Simulation summary

When wurtzite AlN co-doped with Hf on 2.08% of cation sites and C on 2.08% of anion sites (unstressed, one Al₄₇HfCN₄₇ SQS, uniform polarity inversion across the flat-layer hexagonal state) is calculated with r2SCAN meta-GGA (remark: the same calculation in r2SCAN+rVV10 missed its lab check; real films switch at far lower fields), the intrinsic Ec from the steepest slope of the path (forward) is 31.1 MV/cm and the backward-switching intrinsic Ec, from the steepest gradient of the energy–polarization path is 30.3 MV/cm.